Computed values

| Compound | Space group | Method | Formation energy from the elements [eV/atom] |
|---|---|---|---|
| PdGa6Al | #12 | r2SCAN | -0.12 |
| Mg4IrZn | #140 | r2SCAN | -0.24 |
| Rb2NaScSb2 | #72 | r2SCAN+rVV10 | -0.82 |
| Hg2TeBr3 | #14 | r2SCAN+rVV10 | -0.47 |